Calculations on As<sub>2</sub>Ca<sub>2</sub>Ra (P-3m1, No. 164) with DFT-PBEsol yield an E<sub>f</sub> of -1.12 eV per atom. Calculations on C<sub>2</sub>Hf<sub>4</sub>N<sub>3</sub>Nb (I4mm, No. 107) with DFT-PBEsol yield an E<sub>f</sub> of -1.47 eV per atom. Calculations on Ag<sub>14</sub>CoNi (Cmmm, No. 65) with DFT-PBEsol yield an E<sub>f</sub> of 0.14 eV per atom. Calculations on Al<sub>3</sub>Hf<sub>3</sub>IrSi<sub>2</sub> (P-62m, No. 189) with PET-OMat-S (machine-learned potential) yield an E<sub>f</sub> of -0.73 eV per atom.